DFT results

Compound  Symmetry  System  Functional  Remark  Result
ScRuCoIn  F-43m  -  GAM  without LO-TO splitting  ω_max(Γ) 239 1/cm
Zr₂CrMn₂Fe  C2/m  -  rVV10  doubtful: it includes the strain energy of another functional's geometry  E_form -0.2 eV atom⁻¹
TaHfWMo  F4̄3m  -  SCAN  doubtful: it includes the strain energy of another functional's geometry  E_form 0.0 eV atom⁻¹
Mg₂Cd₃HgS₆  P3m1  -  DFT-r2SCAN  doubtful  300 K lattice thermal conductivity (LTC) transverse to the c axis 5.451 W/m-K
Cd₆SeTe₅  Pmm2  -  r²SCAN0  -  computed band gap Eg 2.3 eV
Ta₂CO  P3m1  on the lattice of Ta2CN  AM05  -  average DOS within approximately ±0.2 eV of the Fermi level 0.171 states/eV per atom; avg. Fermi velocity vF 3.676 10⁵ m/s
InPS3Se  P1  +3% uniaxial strain along [001]  DFT-r2SCAN  -  unit-cell parameter a 5.758 Å; b lattice parameter 5.859 Å; cell length c 6.284 Å; volumetric mass density 3.372 g/cm3; mean nearest-neighbour (NN) spacing 2.154 Å; shortest S–neighbor distance in the first coordination shell 2.047 Å
Y2S2Te  P-3m1  -  DFT-r2SCAN  -  volume 27 Å3/atom